1. GeO2 (#14): PBEsol Ge-site bond length averaged over the 4 nearest neighbours 1.750 Å
2. AuAgGeO2 (#15): r²SCAN Ge-site bond length averaged over the 4 nearest neighbours 2.087 Å
3. MoWY2Ge2C (#8): r²SCAN Ge-site bond length averaged over the 4 nearest neighbours 2.599 Å